Calculated properties

We ran r2SCAN on HSE06 geometries on the sulfur-vacancy pair (S_{N}–V_{Al}) in aluminum nitride (charge +1, spin 3/2, about Cs symmetry, nucleus: N with 3 Al at 1.88 to 1.90 Å, with the most spin, mean of 3 alike) (remark: the ground state is unsure; in a test radical the isotropic part was over 25% off the all-electron value) and found that its isotropic hyperfine parameter A_iso of ¹⁴N is 17.1 MHz and its axial part b of the ¹⁴N hyperfine interaction (A∥ = a_iso + 2b) is 12.3 MHz.